Formula & Space group & System & Method & Remark & Result \\
\hline
beta-Ga2O3 & C2/m, monoclinic & Al_Ga–Fe_Ga, charge +1, spin 2, on the Ga site with 6 O at a mean 2.00 Å and the Ga site with 6 O at a mean 2.00 Å, about C1 symmetry, nucleus: O with 2 Ga at 1.84 to 1.94 Å and 1 Fe at 1.97 Å, 1.97 Å from the atom with the most spin & hybrid DFT (HSE06) & the ground state is unsure & p contribution to the site's PAW-sphere spin magnetisation 0.148 electrons \\
the reaction MoBr2* → MoBr* + Br* on Si-terminated hexagonal MoSi2(10-11) & - & - & harmonic transition-state theory on optB88-vdW//rev-vdW-DF2 & the same calculation in rev-vdW-DF2 missed its lab check on barriers & log10 of the forward rate constant in s⁻¹ at 200 °C 9.5; log10 of the forward rate constant in s⁻¹ at 300 °C 10.0; log10 of the forward rate constant in s⁻¹ at 400 °C 10.4 \\
saddle point for the gas-phase TaI5 + PH3 → Ta(PH2)I4 + HI protonolysis reaction & - & singlet path & ωB97X-D3(BJ) & - & bond-forming H···I distance 1.64 Å; Mayer bond order of the incipient H···I bond 0.82 \\
OH-terminated α-Al2O3(0001) with 15.3 bridging OH nm⁻² & - & band of the antisymmetric C-H stretch of CH3 bonded to N (the higher in wavenumber of 2 such; 2 modes per cell) at the reacting site before the step O-H* + O-SiMe2(NMe2)* → (O)2SiMe2* + HNMe2 (earlier: SiMe2(NMe2)2 binds at O-H and loses NMe2 as HNMe2), 1.4 nm² cell & r2SCAN+rVV10 & such values missed their lab check in r2SCAN+rVV10 & intensity-weighted harmonic frequency ΣI_iω_i/ΣI_i 3108 cm⁻¹; anharmonicity-corrected wavenumber (Morse model) 2975 cm⁻¹; ω_harm (D in place of H) 2298 cm⁻¹ \\